Simulation summary

PBEsol on HSE06 geometries gives a Sr_Hf center in monoclinic HfO₂ (charge -1, spin 1/2, about C1 symmetry, nucleus: Hf with 7 O at 2.04 to 2.21 Å, 3.09 Å from the atom with the most spin) (remark: this charge is never the stable one) a spin density integrated over the atom's Voronoi cell of -0.003 electrons.
DD-PBE0 on HSE06 geometries predicts that the (Mg_Si + Cl_C) complex in 4H-SiC (4H polytype, charge 0, spin 1/2, on the hexagonal site of C and the quasi-cubic site of Si, about C1 symmetry, nucleus: Si with 4 C at 1.88 to 1.89 Å and 1 Si at 2.61 Å, 2.61 Å from the atom with the most spin) has a spin density integrated over the atom's Voronoi cell of 0.055 electrons.